DFT results

CsAg2F5 in C2/c by r2SCAN meta-GGA → formation enthalpy -1.77 eV per atom
ScBrCl in P63mc by r2SCAN+rVV10 → calculated density 3.69 g cm⁻³, E_hull (compound itself excluded from the hull) 8 meV/atom, atomisation energy per atom 4.36 eV per atom
HfAl3Si in Pmma by r2SCAN meta-GGA → calculated density 5.88 g cm⁻³, E_hull (compound itself excluded from the hull) 49 meV/atom, atomisation energy per atom 4.66 eV per atom, density of states at the Fermi energy 0.34 per eV per atom
Sc3Ge2 in P2_1/c by r2SCAN meta-GGA → formation enthalpy -0.89 eV per atom